Cl2PbTe2Tl [P4mm], wavelength: 1550, thickness: 10 by DFT-r2SCAN → ΔR between polarizations at 1550 nm 73 points
Ca2HHfN2 [P-3m1], wavelength: 1550, thickness: 10 by DFT-r2SCAN → ΔR between polarizations at 1550 nm 35 points